Computed values

## La-Co-Al compound LaCoAl<sub>5</sub> [P4/mmm]
HSE12s+SOC results
theoretical band gap: 0.00 eV

## Y<sub>2</sub>AgGe (yttrium silver germanide) [Amm2]
HSE03 results
N(E) within ~0.2 eV of E<sub>F</sub>: 0.533 states/eV per atom
average band velocity magnitude at E<sub>F</sub>: 3.180 10⁵ m/s